## CaPdTeO6 in P-31c
DFT (r2SCAN) results
frequency of the highest phonon mode: 698 cm-1
frequency of the highest longitudinal optical (LO) mode at the Γ point: 696 cm-1
first moment of the normalized phonon density of states: 395 cm-1
Θ_D from the first moment of the phonon DOS: 758 K
maximum phonon gap width Δω_max: 130 cm-1
vibrational zero-point energy: 73.5 meV atom⁻¹